Simulation summary

In experiments on CdO (Fm-3m), the zone-centre TO phonon is 270 cm⁻¹ (cubic). With DFT-LDA, we obtain for rock-salt CdO a zone-centre transverse optical phonon frequency of 269 cm⁻¹. Calculations on scheelite-type CaO$_{4}$W with r2SCANh (remark: the highest polar mode's) yield a zone-centre transverse optical phonon frequency of 805 cm⁻¹. With DFT-LDA, we obtain for Cs$_{2}$O$_{4}$S [Pnma] (remark: the highest polar mode's) a zone-centre transverse optical phonon frequency of 1137 cm⁻¹. Experiment gives TeYb (Fm-3m) a zone-centre TO phonon of 98 cm⁻¹ (IR). Calculations on NaCl-type TeYb with vdW-DF3-opt2 yield a zone-centre transverse optical phonon frequency of 121 cm⁻¹. With PBE0, we obtain for perovskite KCuF3 [I4/mcm] (remark: the highest polar mode's) a zone-centre transverse optical phonon frequency of 489 cm⁻¹. In experiments on BrCs (Pm-3m), the zone-centre TO phonon is 74 cm⁻¹ (infrared absorption maximum). Calculations on B2 BrCs with PET-MAD, harmonic, on a structure that the potential relaxed and DFT didn't yield a zone-centre transverse optical phonon frequency of 71.0 cm⁻¹. In the lab, ClK (Fm-3m) shows a zone-centre TO phonon of 141 cm⁻¹ (NaCl structure, 300 K, inelastic neutron scattering). Calculations on B1 ClK with DFT-LDA yield a zone-centre transverse optical phonon frequency of 161 cm⁻¹. Experimentally, AlP (F-43m) has a zone-centre TO phonon of 54.6 meV (300 K). With vdW-DF3-opt2, we obtain for zinc-blende AlP [F-43m] a zone-centre transverse optical phonon frequency of 432 cm⁻¹. With B3LYP, we obtain for CdP$_{2}$Si chalcopyrite (remark: the highest polar mode's) a zone-centre transverse optical phonon frequency of 462 cm⁻¹. In experiments on AlAs (F-43m), the zone-centre TO phonon is 364 cm⁻¹ (zincblende). Calculations on zinc-blende AlAs [F-43m] with optB86b-vdW yield a zone-centre transverse optical phonon frequency of 351 cm⁻¹. With HSE06 hybrid DFT, we obtain for double perovskite Ba$_{2}$MgO$_{6}$W (remark: the highest polar mode's) a zone-centre transverse optical phonon frequency of 595 cm⁻¹. With r2SCAN meta-GGA, we obtain for scheelite-type BaWO4 [I41/a] (remark: the highest polar mode's) a zone-centre transverse optical phonon frequency of 811 cm⁻¹. Experiment gives InSb (F-43m) a zone-centre TO phonon of 185 cm⁻¹ (cubic). With optB88-vdW, we obtain for InSb-I a zone-centre transverse optical phonon frequency of 166 cm⁻¹. Experiment gives CuI (F-43m) a zone-centre TO phonon of 133 cm⁻¹ (zincblende, 40 K). With vdW-DF2, we obtain for γ-CuI [F-43m] a zone-centre transverse optical phonon frequency of 93.1 cm⁻¹. Experiment gives CaS (Fm-3m) a zone-centre TO phonon of 229 cm⁻¹. With optB86b-vdW, we obtain for B1 CaS a zone-centre transverse optical phonon frequency of 232 cm⁻¹. With PBE0, we obtain for trigonal F$_{6}$Li$_{2}$Zr (remark: the highest polar mode's) a zone-centre transverse optical phonon frequency of 492 cm⁻¹. Measurements on BN (F-43m) find a zone-centre TO phonon of 1054.7 cm⁻¹ (cubic, zero-pressure intercept of linear pressure fit, Raman spectroscopy). With vdW-DF2, we obtain for BN [F-43m] a zone-centre transverse optical phonon frequency of 978 cm⁻¹. With r2SCAN+D4, we obtain for xenotime erbium phosphate (remark: the highest polar mode's) a zone-centre transverse optical phonon frequency of 1070 cm⁻¹. Measurements on BaF2 (Fm-3m) find a zone-centre TO phonon of 186 cm⁻¹. Calculations on cubic BaF2 [Fm-3m] with LAK yield a zone-centre transverse optical phonon frequency of 193 cm⁻¹. Calculations on chalcopyrite CuFeS$_{2}$ with B3LYP (remark: the highest polar mode's) yield a zone-centre transverse optical phonon frequency of 339 cm⁻¹. In experiments on Mg2Si (Fm-3m), the zone-centre TO phonon is 278 cm⁻¹ (infrared absorption maximum). With r2SCAN+D3, we obtain for the magnesium silicide Mg$_{2}$Si [Fm-3m] a zone-centre transverse optical phonon frequency of 294 cm⁻¹. Calculations on scheelite-type CaMoO$_{4}$ [I4$_{1}$/a] with RPBE (remark: the highest polar mode's) yield a zone-centre transverse optical phonon frequency of 764 cm⁻¹. As measured, BaO (Fm-3m) has a zone-centre TO phonon of 146 cm⁻¹. Calculations on rock-salt BaO [Fm-3m] with r2SCAN meta-GGA yield a zone-centre transverse optical phonon frequency of 103 cm⁻¹. Experimentally, TlCl (Pm-3m) has a zone-centre TO phonon of 63 cm⁻¹ (infrared reflectivity oscillator fit). Calculations on TlCl [Pm-3m] with DFT-LDA yield a zone-centre transverse optical phonon frequency of 64.0 cm⁻¹. As measured, CdS (P63mc) has a zone-centre TO phonon of 235 cm⁻¹ (wurtzite, E1, bulk, Raman spectroscopy). Calculations on wurtzite CdS [P63mc] with DFT-LDA (remark: the highest polar mode's) yield a zone-centre transverse optical phonon frequency of 248 cm⁻¹. With PBEsol+U, on the crystal relaxed again in that, with a U of 3.5 eV on Fe, we obtain for orthorhombic gadolinium orthoferrite (remark: the highest polar mode's) a zone-centre transverse optical phonon frequency of 527 cm⁻¹. Experiment gives OSr (Fm-3m) a zone-centre TO phonon of 227 cm⁻¹. Calculations on rock-salt OSr with rVV10 yield a zone-centre transverse optical phonon frequency of 211 cm⁻¹. Calculations on epsilon-FeSi [P2$_{1}$3] with r2SCAN+D4 (remark: the highest polar mode's) yield a zone-centre transverse optical phonon frequency of 490 cm⁻¹. Measurements on CaSe (Fm-3m) find a zone-centre TO phonon of 168 cm⁻¹. With r2SCAN meta-GGA, we obtain for rock-salt CaSe [Fm-3m] a zone-centre transverse optical phonon frequency of 179 cm⁻¹. In experiments on FNa (Fm-3m), the zone-centre TO phonon is 238.9 cm⁻¹. With optB86b-vdW, we obtain for rock-salt FNa [Fm-3m] a zone-centre transverse optical phonon frequency of 248 cm⁻¹. Calculations on calomel (ClHg) with HSE06 hybrid DFT (remark: the highest polar mode's) yield a zone-centre transverse optical phonon frequency of 254 cm⁻¹. Experimentally, CaF2 (Fm-3m) has a zone-centre TO phonon of 257 cm⁻¹ (infrared-active mode). With optB86b-vdW, we obtain for the calcium fluoride CaF$_{2}$ [Fm-3m] a zone-centre transverse optical phonon frequency of 253 cm⁻¹.